## cubic yttrium oxide in Ia-3, #206, F(O), total magnetic moment 0 μB for q = +1 and 1 μB for q = 0
DD-r2SCAN results
(0/+1) CTL above the VBM: 5.81 eV
(0/+1) CTL below the CBM: 1.00 eV

## gaseous TiF2(NH3), name: amminedifluorotitanium
binary-encounter-Bethe (BEB) theory on G0W0 levels//ωB97X-D3(BJ) results
remark: not checked against measurements
σ_ion (total, electron impact, 50 eV): 8.70 Å²
σ_ion (total, electron impact, 70 eV): 9.68 Å²
σ_ion (total, electron impact, 100 eV): 9.94 Å²
σ_ion (total, electron impact, 200 eV): 8.62 Å²
σ_ion (total, electron impact, 500 eV): 5.47 Å²
σ_ion (total, electron impact, 1000 eV): 3.42 Å²

## ordered Ga0.75Al0.25P in P-43m, #215, Ca(Al), alloy with ordered site occupancies
DFT-HSE06 results
remark: not converged with the cell's size; not checked against measurements
(−1/0) CTL above the VBM: 0.29 eV
(−1/0) CTL below the CBM: 2.00 eV

## amorphous InGaZnO4 of low density (4.75 g/cm³), Zn atom (neighbours O at 1.93, 2.01 and 2.08 Å; H at 1.58 Å; nearest metal Zn at 3.07 Å; 1.58 Å from the defect) at two interstitial H from a split H2 (charge 0; as one H on metal and a hydroxyl; the metals nearest to either H are Zn at 1.6 Å, Ga at 2.5 Å, Zn at 2.5 Å, Ga at 3.2 Å and In at 3.7 Å)
r2SCAN ΔSCF results
remark: not checked against measurements; a learned potential made the glass
Zn 2p XPS binding energy shift vs. the mean over Zn atoms in the defect-free film: -0.45 eV

## As(Ga)3 dangling-bond defect near the GaAs(110)/HfO2 interface, 1.2 Å into the GaAs from interface 2, the lower (110) face of GaAs against HfO2, total charge 0, reaction: As• + H2O → As-OH + H
RPBE results
remark: one path at one site in one model; the released atom ends up bonded, not free; an end point may not be fully relaxed; the end is hardly a minimum; the climb out of an intermediate well exceeds this barrier; more than one step, with one saddle converged; not checked against measurements
activation energy of the reverse reaction: 0.04 eV

## hydroxylated (-111) surface of monoclinic HfO2 with 2.3 terminal and 2.3 bridging OH groups per nm², C atom (in C9H23HfN3; bonded to 3 H and C; one of 3 alike) of the adsorbed product of the step O-Hf(NEtMe)3* + O → O-Hf(NEtMe)2(NMeCHMe)* + OH (earlier: Hf(NEtMe)4 binds at O-H and loses NEtMe as HNEtMe), coverage = 0.76/nm2
r2SCAN+rVV10 results
remark: the product may have lower forms
r(C-H): 1.09 angstrom
internuclear distance of the carbon-carbon bond: 1.52 angstrom
vertical offset Δz from the highest non-H atom of the pre-adsorption surface: 1.7 angstrom

## O2 adsorbed on Al/Ru-terminated RuAl(110)
optB88-vdW//rev-vdW-DF2 results
remark: the same calculation in rev-vdW-DF2 missed its lab check on binding energies; some starts fell apart, so it may be short-lived
adsorption Gibbs free energy ΔG_ads(T, p) at T = 200 °C and p = 10 Pa, harmonic approximation: -1.08 eV
adsorption Gibbs free energy ΔG_ads(T, p) at T = 300 °C and p = 10 Pa, harmonic approximation: -0.84 eV
adsorption Gibbs free energy ΔG_ads(T, p) at T = 400 °C and p = 10 Pa, harmonic approximation: -0.59 eV

## Nb2N (diniobium nitride) in P-31m, #162, carbon trapped by the niobium vacancy, C adjacent to 5 Nb and 2 N, including the cost of creating the vacancy, diamond as C source, elemental reservoir for the removed Nb
DFT-r2SCAN results
remark: not checked against measurements; a site further from the vacancy may bind it more
E_sol (no ZPE): 2.40 eV

## Ru(0001) slab with an ordered (2×2) overlayer of O adatoms in threefold hcp positions (¼ monolayer), Zn atom (bonded to 2 C, and to Ru of the surface) of intact adsorbed ZnMe2, coverage = 0.99/nm2
RPBE ΔSCF on r2SCAN+rVV10 geometries results
remark: not checked against measurements; at best metastable, as a reacted form is lower
core-level Zn 2p3/2 binding-energy shift (relative to Zn bonded to 2 C in gaseous ZnMe2, after adding the adsorbate-free surface's work function): -2.26 eV

## a-In–Ga–Zn–O with cation ratio In:Ga:Zn = 2:3:1, O atom (bonded to 1 In and 2 Ga; 2.56 Å from the defect) at an O vacancy holding one H (charge +1; as H on metal; the missing O was bonded to 2 In and 1 Ga; nearest metals Ga at 1.9 Å, In at 1.9 Å, In at 2.5 Å, Ga at 2.9 Å and Zn at 3.0 Å)
HSE06 on r2SCAN geometries results
remark: such values missed their lab check; a learned potential made the glass
C_Q(¹⁷O): 6.41 MHz

## hydroxylated MgO(111) with 13.1 OH per nm² in bridging sites, etch step *Mg + *OH + HF(g) + HF(g) → *Mg-F + HF(g) + H2O(g) (HF turning OH into H2O, with a second HF as the proton's relay), periodic slab with a lateral area of 0.91 nm²
r2SCAN+rVV10 results
position of the slab's highest filled level prior to reaction, with the vacuum level set to zero: -3.81 eV
LUMO level of the slab before the etch step (E_vac = 0): -0.59 eV

## (0001) surface of β-Si3N4 covered by 6.0 NH2 and 6.0 NH per nm², reaction N-H* + SiHCl3 → N-SiHCl2* + HCl (first ligand exchange), 1.50 nm² slab cell
rev-vdW-DF2//r2SCAN+rVV10 results
remark: r2SCAN+rVV10 missed its lab check on barriers; a lower path may exist
activation energy from the adsorbed state: 0.31 eV
energetic span δE, max(Ej − Ei) with state j after state i, desorption included: 0.51 eV

## 4H-silicon carbide, P(C)-B(C) complex, 4H polytype, charge +1, spin 1/2, on the quasi-cubic site of C and the quasi-cubic site of C, about C1 symmetry, nucleus: B with 4 Si at 1.93 to 2.01 Å, part of the defect and with the most spin
DFT-HSE06 results
¹¹B quadrupolar coupling constant CQ: 2.05 MHz
η: 0.29
spin density integrated over the atom's Voronoi cell: 0.333 electrons
PAW-sphere s spin population of the atom: 0.010 electrons
p-orbital spin population in the atom's PAW sphere: 0.190 electrons

## diffusion of the interstitial O along the Σ5 (310)[001] symmetric tilt grain boundary in θ-CuAl2
RPBE results
remark: not checked against measurements
activation energy for migration along [001]: 0.75 eV
activation energy for migration along [1-30]: 1.98 eV
migration barrier along the easiest direction, referenced to bulk: -0.32 eV
migration barrier in the easiest direction minus the bulk's, plus the segregation energy: -0.49 eV

## amorphous ternary oxide containing gallium and zinc in a mole ratio of 1 to 2, Zn atom (bonded to 4 O; 2.54 Å from the defect) at interstitial H (charge -1; as a hydroxyl; nearest metals Zn at 2.4 Å, Zn at 2.5 Å, Ga at 2.6 Å, Zn at 2.7 Å and Ga at 3.2 Å)
HSE06 on r2SCAN geometries results
remark: such values missed their lab check; a learned potential made the glass; the structure isn't a minimum in HSE06; metals trap two of the electrons, and in HSE06 such forms are almost never as stable as charge +1; includes a lasting rearrangement of the glass
⁶⁷Zn quadrupolar coupling constant C_Q: -35.7 MHz

## reaction HfH(NH2)CpCl* → HfH(NH2)Cl* + (Cp)* on Hf/N-terminated HfN(100)
harmonic transition-state theory on RPBE//rev-vdW-DF2 results
log10 k_fwd (s⁻¹) at 200 °C: -6.1
log10 k_fwd (s⁻¹) at 300 °C: -2.7
log10 k_fwd (s⁻¹) at 400 °C: -0.3
log10(k_rev/s⁻¹) at 300 °C, per site at unit coverages: 3.8

## AlIr in Pm-3m, #221, Nb(Ir)
optB86b-vdW on r2SCAN geometries results
remark: not checked against measurements
heat of solution of niobium (references: bulk Nb and bulk Ir): 2.08 eV

## near-interface O interstitial at Al2SiO5 on GaN(0001), 3.1 Å into the amorphous Al2SiO5 from interface 2, the N face, (000-1), of GaN against Al2SiO5, bonded to 1 Al + 1 O at charge +1, bonded to 1 Al + 1 Si at charge -2, Fermi level at the VBM of GaN, against O2 molecules
HISS results
remark: one site in one model; not checked against measurements
defect formation energy E_f for q = +1: 0.08 eV
defect formation energy E_f for q = 0: 0.74 eV

## amorphous ternary oxide containing indium and gallium in a mole ratio of 2 to 1, O atom (neighbours Ga at 1.79 Å (which has 4 O), In at 2.04 Å (5 O), In at 2.27 Å (4 O); 3.27 Å from the defect) at an O vacancy (charge 0; the missing O was bonded to 2 In and 1 Ga; nearest metals In at 1.7 Å, In at 1.9 Å, Ga at 2.0 Å, In at 3.6 Å and In at 3.8 Å)
LAK on r2SCAN geometries results
remark: such values missed their lab check; a learned potential made the glass
C_Q(¹⁷O): 3.77 MHz
quadrupole asymmetry parameter η: 0.79

## dangling bond on a Si atom bonded to three N, with H added, near the interface of Si3N4 on the polar orientations of GaN, Si3N4/GaN interface #2 (N-polar, (000-1)), 5.1 Å on the amorphous Si3N4 side
DFT-r2SCAN results
remark: one site in one model; a lower structure may be missing; not checked against measurements
energy cost of removing the bound H as a free atom with EF at mid-gap of GaN: 4.02 eV
energy cost of removing the bound H as a free atom with EF at the conduction band edge of GaN: 4.02 eV

## amorphous CaMgSi2O6, one Ar atom
transition-state theory on r2SCAN on r2SCAN+rVV10 geometries results
remark: not checked against measurements; a learned potential made the glass; uncertain by an order of magnitude or more; a real film may be far more permeable; in some cells a lower path may be missing, or the top is approximate, as no saddle converged
log₁₀[P/(mol m⁻¹ s⁻¹ Pa⁻¹)] for the dilute gas at 25 °C, 5-cell median: -59.7
log₁₀[P/(mol m⁻¹ s⁻¹ Pa⁻¹)] for the dilute gas at 200 °C, 5-cell median: -42.9
log₁₀[P/(mol m⁻¹ s⁻¹ Pa⁻¹)] for the dilute gas at 400 °C, 5-cell median: -34.4
log₁₀[P/(mol m⁻¹ s⁻¹ Pa⁻¹)] for the dilute gas at 900 °C, 5-cell median: -25.8

## monoclinic zirconia in P21/c, #14, Y(Zr)-Nb(Zr) complex, charge -1, spin 1/2, about C1 symmetry, nucleus: O with 3 Zr at 2.16 to 2.27 Å and 1 Nb at 2.17 Å, 2.17 Å from the atom with the most spin
DFT-HSE06 results
¹⁷O isotropic hyperfine coupling constant: 1.58 MHz
anisotropic ¹⁷O hyperfine coupling constant b (A∥ = a + 2b): -3.01 MHz
¹⁷O NQCC: -1.01 MHz
η: 0.70
spin density integrated over the atom's Voronoi cell: 0.026 electrons
p-orbital spin population in the atom's PAW sphere: 0.005 electrons

## α-quartz silica in P3221, #154, K(i)-Ga(Si) complex, global-minimum configuration found for each charge state
DFT-r2SCAN results
remark: depends on the cell's size; not checked against measurements
dε(+1/0)/dP, referenced to the VBM: 25 meV/GPa
∂(E_CBM − ε(+1/0))/∂P: 68 meV/GPa

## TiSi2 (titanium disilicide) in Cmcm, #63, Cr diffusing by the vacancy mechanism, on the Ti site, paired with a V_Ti, axes a < c < b, rich limits from the pure elements or spontaneous vacancy formation, competing phases ignored
RPBE on r2SCAN geometries results
remark: the same calculation in r2SCAN missed its lab check; an upper bound; diffusion in real samples may be far faster
Ti-rich activation energy for diffusion via equilibrium vacancies: 6.70 eV
Si-rich activation energy for diffusion via equilibrium vacancies: 5.32 eV

## one Re atom on free-standing monolayer h-BN with a four-atom hole (one N and its three neighbours) whose 6 rim atoms each carry one H, where it lands
r2SCAN+rVV10 results
remark: this method missed its lab check
distance from the sheet's mid-plane: 2.94 angstrom

## gaseous FeCl2(CO), name: carbonyldichloroiron
binary-encounter-Bethe (BEB) theory on G0W0 levels//ωB97X-D3(BJ) results
remark: not checked against measurements
k_ion (Maxwellian electrons, kBT = 2 eV): 2.5e-16 m³/s
k_ion (Maxwellian electrons, kBT = 3 eV): 2.3e-15 m³/s
k_ion (Maxwellian electrons, kBT = 5 eV): 1.6e-14 m³/s
k_ion (Maxwellian electrons, kBT = 10 eV): 8.5e-14 m³/s

## bare Si(001)-2×1, band of the wag of GeH2 bonded to Ge (one mode per cell) at the reacting site after the step Ge2H6(g) → Ge2H5* + H* (at neighbouring atoms of two dimers in one row (bare Si and bare Ge)), lateral cell size 2.4 nm²
rev-vdW-DF2 results
remark: not checked against measurements; the product may have lower forms
IIR per cell (E ⊥ surface): 16 km/mol

## aqueous species Ti(H3SiO4)2(OH)3(H2O)⁻, octahedral, singlet, ligand bound by 2 O, protonated at O ×6; ligand, in any protonation state: silicate
B3LYP-D4/C-PCM with 12 explicit outer waters results
mean Ti–O_ligand bond distance: 1.964 angstrom
mean Ti–O(hydroxo) distance: 1.928 angstrom
average Ti–Ow bond distance: 2.140 angstrom
number of hydrogen bonds donated to outer-sphere water molecules: 8
number of hydrogen bonds donated to the solute by outer-shell water molecules: 8

## reaction NiCp(NO)* → Ni(Cp)* + NO* on Al/Ni-terminated NiAl(110) precovered with 2.1 CH3CH(CH2)CH3 per nm², simulation cell of 0.94 nm² in the surface plane
r2SCAN+rVV10//rev-vdW-DF2 results
remark: the same calculation in rev-vdW-DF2 missed its lab check on clean surfaces' barriers
Ea from the adsorbed reactant: 0.92 eV
transition-state energy relative to the gas-phase reactant: -1.91 eV
ΔEa,app (covered − clean), with gas-phase reference states: -0.04 eV

## cyclo[CH(SiCl3)CHCHCHCH] adsorbate on the Mo/Si-terminated (110) surface of the tetragonal polymorph of MoSi2
rev-vdW-DF2 results
remark: some starts fell apart, so it may be short-lived
adsorption-induced change in zero-point energy: 0.01 eV
net atoms-in-molecules (AIM) charge of the adsorbate: -1.47 e
adsorbate-induced work function change, one adsorbate per 1.25 nm²: 0.21 eV
highest unscaled harmonic adsorbate frequency ω_max: 3081 cm⁻¹

## cubic diamond (carbon), Sc(C), total magnetic moment 0 μB for q = +1 and 1 μB for q = 0
DFT-r2SCAN results
remark: the spin is unsure; may be a broken-symmetry spin state; such barriers missed their lab check, and real ones can be far lower
Eb (Marcus), hole capture, q = 0: 0.11 eV

## layered perovskite Sr4Ti3O10 (Ruddlesden-Popper) with 2 K in place of Sr and 2 Ta in place of Ti for every 2 formula units, most stable configuration found, fully relaxed cell, C2 symmetry
DD-PBE0 on r2SCAN+rVV10 geometries results
remark: not checked against measurements; the Ruddlesden-Popper cell can't hold tilts that may lower it
computed bandgap: 3.87 eV